{"compound": "amorphous phase of InGaZnO4 (3 K/ps quench)", "system": "O atom (bonded to 1 Ga and 2 Zn; 2.87 Å from the defect) at interstitial H (charge -1; as a hydroxyl; nearest metals Ga at 2.4 Å, In at 2.6 Å, Ga at 2.7 Å, Ga at 2.9 Å and Zn at 3.1 Å)", "method": "HSE06 on r2SCAN geometries", "remark": "such values missed their lab check; a learned potential made the glass; metals trap two of the electrons, and in HSE06 such forms are almost never as stable as charge +1", "¹⁷O quadrupole coupling constant (C_Q) [MHz]": 4.17}